DFT results

GaRhCl6 (space group Pnn2, no. 34), treated as non-magnetic by DFT (r2SCAN) -> volume 22 Å3/atom
KHF2 (potassium bifluoride) (space group Pa-3, no. 205), (100)-oriented surface by r²SCAN+rVV10 -> ionization potential (IP) 8.2 eV
Sr2N (strontium subnitride) (space group R-3m, no. 166), treated as non-magnetic by DFT (r2SCAN) -> volume 30 Å3/atom
BAs, doped with 10^19.3 cm⁻³ Be, grown at 750 °C with anion share 1 and 10^−2 bar of hydrogen, annealed at 750 °C by our DFT code (r²SCAN) (remark: an upper limit) -> log10 of the compensating charge density in e/cm³ 12
BaNi2B2 (space group I4/mmm, no. 139) by DFT (r2SCAN) -> net magnetic moment μ 0.0 μB/atom
CsLaOs4P4 (space group P4/mmm), (001) surface by DFT-PBE -> surface energy 0.3 J/m^2
Dy2Ni3B6 (space group Cmmm, no. 65) by DFT (r2SCAN) (remark: 4f moments left out; the magnetic order is undecided) -> largest local moment 0.29 μ_B, saturation magnetic polarisation Js 0.05 T, modulus of the electron spin polarization P(EF) 17 %, energetic preference for ferromagnetism over the lowest-lying alternative ordering 4 meV per magnetic atom
BaAu2 (space group P6/mmm, no. 191) by DFT (r2SCAN) -> density 10.36 g/cc, E_compound − E_competing phases -63 meV atom⁻¹, atomization energy per atom 3.78 eV atom⁻¹, N(EF) 0.29 per eV per atom
YZrSi2 (space group P21/m) by DFT-PBE -> volume 20 Å3/atom
YSiBr (space group P4/nmm) by DFT (r2SCAN) -> net magnetic moment μ 0.0 μB/atom
TiN/HfO2/SiO2 (t_HfO2 = 1.8 nm, t_SiO2 = 0.4 nm, 1 Sc at cap plane, 3 N at O plane, 4 Ru at contact plane) by VASP (PBE) -> VT 0.776 V, log₁₀ of the gate current density Jg -5.67 A/cm², channel charge per unit area 0.0689 10¹²/cm², effective work function φ_eff 4.97 eV
Y2RuPd (space group Fm-3m, no. 225) by DFT (r2SCAN) -> net magnetic moment μ 0.0 μB/atom